Simulation summary

HSE06 run on monoclinic Ba2BrClO2Zn in Cm, monoclinic finished: average distance d_avg from Cl to the 12 nearest atoms = 3.519 Å, average distance d_avg from Br to the 12 nearest atoms = 3.534 Å